Computed values

| compound | case | method | remark | result |
|---|---|---|---|---|
| Mo(110) (clean surface) | Cl atom (bonded to 3 Mo of the surface; one of 2 alike) of the adsorbed product of the step MoCl4* → MoCl3* + Cl* (earlier: MoCl5 dissociates at its bond to Cl), surface coverage 0.89 nm⁻² | r2SCAN ΔSCF on r2SCAN+rVV10 geometries | not checked against measurements; the product may have lower forms | Cl 2p3/2 binding energy plus the adsorbate-free surface's work function minus the 2p3/2 binding energy of Cl bonded to H in gaseous HCl -3.45 eV; initial-state component of the Cl 2p3/2 binding energy shift with respect to Cl bound to H in gaseous HCl, vacuum-referenced by adding the adsorbate-free surface's work function 0.87 eV; electronic relaxation part of the work-function-corrected chlorine 2p3/2 XPS shift vs. Cl attached to H in HCl vapour (Φ of the adsorbate-free surface added) -4.32 eV |
| a-HfO2 (6.7 OH/nm²) | Cl atom (bonded to Zr, and to Hf of the surface; Cl-Zr 2.66 Å, Cl-surface Hf 2.68 Å) of intact adsorbed ZrCl4, surface coverage 0.84 nm⁻² | r2SCAN ΔSCF on r2SCAN+rVV10 geometries | not checked against measurements; one small patch, and a learned potential made the glass; a bond of the surface opens | Cl 2p3/2 BE shift (reference: Cl attached to Zr in ZrCl4 vapor) -2.99 eV; ΔBE_initial(Cl 2p3/2) vs. Cl bonded to Zr in ZrCl4(g) -1.90 eV; final-state relaxation contribution to the Cl 2p3/2 chemical shift from chlorine bonded to zirconium in the free ZrCl4 molecule -1.09 eV |
| amorphous SiO2 after drying, with 1.4 free OH/nm² and exposed, strained Si centers | Cl atom (in Cl3Si; bonded to Si; accepting an H bond from O; one of 3 alike) of reacted SiCl4 (split into Cl3Si (on O) and Cl (on Si)), surface coverage 0.69 nm⁻² | PBEsol ΔSCF on r2SCAN+rVV10 geometries | not checked against measurements; one small patch, and a learned potential made the glass; the surface is metastable, as it has a lower form; other products may be lower | Cl 2p3/2 BE shift (reference: Cl attached to Si in SiCl4 vapor) -0.58 eV |
| bare (110) face of NiAl | Cl atom (bonded to Al and 2 Ni of the surface) of reacted PCl3 (split into P (on Al and Ni) and 3 × Cl (on Al and Ni)), surface coverage 1.08 nm⁻² | r2SCAN ΔSCF on r2SCAN+rVV10 geometries | not checked against measurements; other products may be lower | Cl 2p3/2 binding energy plus the adsorbate-free surface's work function minus the 2p3/2 binding energy of Cl bonded to P in gaseous PCl3 -2.63 eV; initial-state component of the Cl 2p3/2 binding energy shift with respect to Cl bound to P in gaseous PCl3, vacuum-referenced by adding the adsorbate-free surface's work function 0.27 eV; electronic relaxation part of the work-function-corrected chlorine 2p3/2 XPS shift vs. Cl attached to P in PCl3 vapour (Φ of the adsorbate-free surface added) -2.90 eV |
| bare Ge(100), with buckled dimers (p(2×2)) | Cl atom (bonded to Ge of the surface) of reacted SiCl4 (split into Cl3Si (on Ge) and Cl (on Ge)), coverage 0.78 per nm² | HSE06 ΔSCF on r2SCAN+rVV10 geometries | not checked against measurements; other products may be lower | Cl 2p3/2 BE shift (reference: Cl attached to Si in SiCl4 vapor) -3.69 eV |
| a-Al2O3 (7.2 OH/nm²) | Cl atom (bonded to Si; Cl-Si 2.18 Å; one of 2 alike) of intact adsorbed SiCl4, surface coverage 0.90 nm⁻² | HSE06 ΔSCF on r2SCAN+rVV10 geometries | not checked against measurements; one small patch, and a learned potential made the glass; the surface is metastable, as it has a lower form; a bond of the surface opens | Cl 2p3/2 BE shift (reference: Cl attached to Si in SiCl4 vapor) -2.75 eV |
| clean amorphous InGaZnO4 surface | Cl atom (bonded to B, and to Zn of the surface) of intact adsorbed BCl3, surface coverage 0.86 nm⁻² | r2SCAN ΔSCF on r2SCAN+rVV10 geometries | not checked against measurements; one small patch, and a learned potential made the glass; partly dissociated, with a bond stretched by over 18%; at best metastable, as a reacted form is lower | Cl 2p3/2 BE shift (reference: Cl attached to B in BCl3 vapor) -1.72 eV; ΔBE_initial(Cl 2p3/2) vs. Cl bonded to B in BCl3(g) -0.02 eV; final-state relaxation contribution to the Cl 2p3/2 chemical shift from chlorine bonded to boron in the free BCl3 molecule -1.70 eV |
| Cu(111) (clean surface) | Cl atom (bonded to 3 Cu of the surface; one of 2 alike) of the adsorbed product of the step MoO2Cl* → MoO2* + Cl* (earlier: MoO2Cl2 dissociates at its bond to Cl), surface coverage 1.14 nm⁻² | RPBE ΔSCF on r2SCAN+rVV10 geometries | not checked against measurements; the product may have lower forms | Cl 2p3/2 binding energy plus the adsorbate-free surface's work function minus the 2p3/2 binding energy of Cl bonded to Mo in gaseous MoO2Cl2 -3.53 eV |